DFT-PBEsol gives Hf$_3$In (No. 69) a highest zone-centre vibration of the computed cell of 167.1 cm⁻¹.